an isolated pair of neutral Pd and Sn atoms, lowest electronic state found, relative to the separate atoms
functional: scalar-relativistic ωB97M-V
remark: not checked against measurements
interaction energy (0.35 Å apart): 8813.5 eV
interaction energy (0.4 Å apart): 6077.5 eV
interaction energy (0.45 Å apart): 4389.1 eV
interaction energy (0.5 Å apart): 3267.9 eV
interaction energy (0.6 Å apart): 1863.8 eV
interaction energy (0.7 Å apart): 1067.5 eV